Calculated properties

| formula | symmetry | case | method | remark | result |
|---|---|---|---|---|---|
| MgZnO2 | R-3m | - | SevenNet-l3i5 (machine-learned potential) | - | relative total energy (C2 phase taken as zero) 19.51 meV per atom |
| Ir5B4 | P6_3/mmc | - | PET-OMat-S (machine-learned potential) | - | C44 171.0 GPa |
| Fe13Ge3 | Pm-3m | - | PBEsol | - | magnetic moment per atom 1.56 μB/atom |
| V2Se3Te | - | atomically thin sheet, lattice fixed to that of Mo2Se3Te | HSE06 | doubtful: the run may have ended in a false, metastable or unconverged electronic or spin state | electron affinity (EA) 4.71 eV |
| MoSeTe | P-6m2 | - | optB88-vdW | without LO-TO splitting | highest-frequency Γ mode without LO–TO splitting 323 cm^-1 |
| MoRuS5 | I4mm | - | LDA | - | electronic density of states near the Fermi level (within about 0.2 eV) 1.013 states/eV per atom |
| Mg2IBr3 | - | atomically thin sheet | PBEsol | - | calculated VBM–CBM gap 3.42 eV |
| GaInN2 | P-4m2 | -3% (001) biaxial strain | GFN1-xTB (tight binding) | - | mean atomic volume 14.5 Å3/atom |